According to PBEsol on rescaled r2SCAN geometries, the V_N–F complex in TiN (titanium(III) nitride) (Fm-3m) (F coordinated by 6 Ti and 12 N) (remark: not checked against measurements) has a binding energy Eb between the vacancy and the F interstitial (zero-point vibrations omitted, positive if binding is favourable) of 5.70 eV and a F–vacancy binding energy (relative to interstitial F, positive for attraction, with r2SCAN ZPE correction) of 5.76 eV.

At the ωB97M-V//ωB97X-D3(BJ) level, gaseous La(iPrCp)2 (name: bis(isopropylcyclopentadienyl)lanthanum) (remark: a ground state's spin is unsure; spin-contaminated; not a one-electron transition, so may not be a spectrum's first strong band) shows an anion relaxation energy (E_relaxed − E_neutral geometry) of -0.10 eV.

According to r2SCAN+rVV10, dichlorobis(cyclopentadienyl)hafnium adsorbed on a full inhibitor layer of butanethiol (bound by BuSH + OH* → C4H9S* + H2O; 3.3 per nm²) on a-HfO2 slab with 6.7 surface OH per nm² (lateral cell area: 1.19 nm²) (remark: one patch of a glass that a learned potential made) has a shortest H–S distance between the molecule and an inhibitor (H in the molecule, S in the inhibitor) of 2.77 angstrom, a vertical position of the precursor's Hf atom relative to the topmost non-hydrogen atom of the unperturbed layer, positive above of 1.1 angstrom and a Bader charge of the adsorbate of -0.01 e.

According to HSE06 on r2SCAN geometries, an O atom (bonded to 1 In and 2 Ga at 1.86 to 2.14 Å) in amorphous ternary oxide containing indium and gallium in a mole ratio of 3 to 1 (defect-free quenched configuration #2) (remark: such values missed their lab check; a learned potential made the glass) has a ¹⁷O NMR quadrupolar coupling parameter C_Q of 6.65 MHz.